Simulation summary

| crystal | space group | case | method | remark | result |
|---|---|---|---|---|---|
| an O vacancy with added 2 H near the interface of amorphous Al2O3 on amorphous InGaZnO4 | - | 1.5 Å into the amorphous InGaZnO4 from interface 1 | TASK | one site in one model; one charge is only metastable; the glass itself may hold the carrier; the passivant doesn't stay bonded at the defect; includes a wider rearrangement of the stack; the same calculation in HSE06 missed its lab check | (+4/+3) charge transition level above the a-InGaZnO4 VBM 3.14 eV |
| Cl atom elimination from SiClBr2I upon gas-phase electron capture to leave the SiBr2I⁻ anion | - | - | ωB97M-V//ωB97X-D3(BJ) | not checked against measurements | thermodynamic threshold energy at 0 K 1.23 eV |
| trisilicon tetranitride (Si3N4) | No. 176 | cleavage along a (10-10) plane decorated with H interstitials, β-Si3N4 structure, H areal density 4.53 nm⁻² (1 per primitive 2D cell), charge-neutral cell, cleaved at an interlayer spacing of 1.24 Å, both surfaces Si-terminated | r2SCAN | on a k-mesh that may miss the band edges | theoretical Eg (rigid opening δ = 2.2 Å) 0.00 eV |
| gas-phase reaction AlH3(NMe3) + HF → AlH2F(NMe3) + H2 | - | - | transition-state theory on ωB97M-V//PBE0-D3(BJ) | not checked against measurements; the reactants first form a complex; the barrier from the reactants' complex may be much higher | log10(k′/s⁻¹), with k′ the pseudo-first-order rate constant at 100 Pa co-reactant and 200 °C 3.3; log10(k′/s⁻¹), with k′ the pseudo-first-order rate constant at 100 Pa co-reactant and 300 °C 3.3; log10(k′/s⁻¹), with k′ the pseudo-first-order rate constant at 100 Pa co-reactant and 400 °C 3.2 |